DFT results

DFT (PBEsol) run on Hf2Zr2TiSe10 (hafnium zirconium titanium selenide) (space group R3m) finished: volume = 20.7 Å³/atom
DFT (PBEsol) run on HfRuFeGe (hafnium ruthenium iron germanide) (space group F-43m) finished: softest optical mode frequency at q = 0 (negative if unstable) = 183.6 cm-1, reflectance at 589 nm = 51.99 %, 589 nm extinction coefficient = 2.759, refractive index at 193 nm = 1.658
HSE06 hybrid DFT run on WMo2Te6 (tungsten molybdenum telluride) (space group C2/m), +2.4% biaxial strain in the (001) plane, other dimensions held (remark: doubtful: the average over energy may be far from the value at the Fermi level itself, and can even change the other way) finished: density of states within about 0.2 eV of the Fermi energy = 0.472 states/eV per atom
r2SCAN meta-GGA run on Ca2Fe2Pb2C (calcium iron lead carbide) (space group C2/m), -1.5% biaxial strain in the (001) plane finished: density of states within about 0.2 eV of the Fermi energy = 0.515 states/eV per atom, E_strain = 3.186 meV per atom, average in-plane stress (tensile positive) = -1.598 GPa